{"compound": "TiNbN₂", "space_group": "P3m1, no. 156", "method": "SevenNet-l3i5 (machine-learned potential)", "single-crystal elastic constant C44 [GPa]": 41.61}
{"compound": "Zr2O2STe", "space_group": "P21", "system": "(100) surface, 5.8 Å film", "method": "MACE-MPA-0 (machine-learned potential)", "specific surface energy [J m⁻²]": 0.7}
{"compound": "Li₂CoCl₄", "space_group": "Cmmm, no. 65", "system": "Sb_Co center, 1 in 4", "method": "DFT-PBEsol", "calculated ε(lowest unoccupied) − ε(highest occupied) [eV]": 0.019}
{"compound": "Bi₂Se₃", "space_group": "Pnma, no. 62", "system": "(1 0 0) face, 17.5 Å film", "method": "WC", "remark": "doubtful: it includes the strain energy of another functional's geometry", "specific surface energy [J m⁻²]": 0.1}
{"compound": "CoNiSi", "space_group": "Pnma, no. 62", "system": "(1 0 0) face, 4.9 Å film", "method": "DFT-PBEsol", "electronic density of states near the Fermi level (within about 0.2 eV) [states/eV per atom]": 1.139}
{"compound": "PdSeS", "space_group": "Pca21", "system": "(100) surface, 5.7 Å film", "method": "HSE03", "workfunction [eV]": 5.2}
{"compound": "Hf₅TiC₆", "space_group": "C2/m, no. 12", "system": "(1 0 0) face, 4.8 Å film", "method": "DFT-PBEsol", "mean nearest-neighbour distance [Å]": 2.220, "separation of the film's two opposite outermost atomic planes [Å]": 3.150, "minimum nearest-neighbour distance [Å]": 2.195}
{"compound": "Pd₂GeSi", "space_group": "Pmn2₁, no. 31", "system": "(1 0 0) face, 3.5 Å film", "method": "DFT-PBE", "workfunction [eV]": 4.7}
{"compound": "LuScTaNbO₈", "space_group": "P2, no. 3", "method": "DFT-PBEsol", "alloy formation enthalpy from the P2 parent compounds Lu₂TaNbO₈ and Sc₂TaNbO₈ [meV per atom]": 13.65}
{"compound": "GeBi2Te4", "system": "neutral Te vacancy (3-fold site) in a sheet, 28-atom cell", "method": "DFT-PBE", "separation of the outermost nuclei along the surface normal [Å]": 11.00, "mean outward displacement of first-shell atoms from the defect site [Å]": -0.085, "largest displacement magnitude among host-lattice atoms [Å]": 0.143}
{"compound": "YAlInN₃", "space_group": "P3m1, no. 156", "system": "(112̄0) face, 9.7 Å film", "method": "rVV10", "electron affinity (EA) [eV]": 3.5}
{"compound": "LaNdB₈C₄", "space_group": "I4/mmm, no. 139", "method": "SevenNet-0 (machine-learned potential)", "remark": "not the ground state; doubtful: it relaxed to a cell whose proportions differ from the given one's by over 8%", "average volume per atom [Å³ per atom]": 10}
{"compound": "GaAl₄As₃Sb₂", "space_group": "R3m, no. 160", "system": "(112̄0) face, 6.3 Å film", "method": "DFT (LDA)", "calculated energy gap [eV]": 0.2}
{"compound": "Sn₂SiGe₃", "space_group": "P3m1, no. 156", "method": "DFT-PBEsol", "lattice parameter a [Å]": 4.196, "lattice parameter c [Å]": 10.27}
{"compound": "bcc Hg", "method": "DFT-PBE", "electronic density of states near the Fermi level (within about 0.2 eV) [states/eV per atom]": 0.195, "average electron speed at the Fermi level [10⁵ m/s]": 9.726}
{"compound": "Zr₂TaNbN₄", "space_group": "Pmm2, no. 25", "system": "Hf_Nb center, 1 in 4", "method": "DFT (r2SCAN)", "lattice parameter a [Å]": 3.077, "b [Å]": 5.521, "lattice parameter c [Å]": 5.349, "average nearest-neighbor distance at the 6-coordinate dopant site [Å]": 2.235, "per-atom volume change ΔV/V0 [%]": 0.521}
{"compound": "Ge5Si", "space_group": "P3m1", "method": "PBE+D3(BJ)", "calculated width of the largest electronic gap close to EF [eV]": 0.343, "calculated ε(lowest unoccupied) − ε(highest occupied) [eV]": 0.343}
{"compound": "MnP-type NiSi", "space_group": "Pnma", "method": "revPBE", "electronic density of states near the Fermi level (within about 0.2 eV) [states/eV per atom]": 0.291}
{"compound": "MgSi", "space_group": "P-1", "system": "(010) surface, 17.3 Å film", "method": "SevenNet-l3i5 (machine-learned potential)", "specific surface energy [J m⁻²]": 0.5}
{"compound": "Cu₆SnGe", "space_group": "Pmm2, no. 25", "system": "neutral V_Cu center (site 4 of 4), 32-atom cell, from the pure elements", "method": "DFT-PBEsol", "defect formation enthalpy ΔHf [eV]": 0.5}
{"compound": "HfSn3O8", "space_group": "Cmmm", "system": "(010) surface, 10.3 Å film", "method": "DFT-PBE", "VBM depth below vacuum [eV]": 7.1}
{"compound": "MgCdCl₄", "space_group": "P2/c, no. 13", "system": "2D sheet, 1 layer", "method": "PBE+D3(BJ)", "VBM depth below vacuum [eV]": 8.0}
{"compound": "HfZrSe3Te", "space_group": "P3m1", "system": "neutral Hf vacancy, 24-atom cell", "method": "r²SCAN+D3(BJ)", "electronic density of states near the Fermi level (within about 0.4 eV) [states/eV per atom]": 0.193}
{"compound": "InGa2Sb2Bi", "space_group": "P3m1", "method": "DFT-PBEsol", "formation energy from the elements [eV atom⁻¹]": 0.0}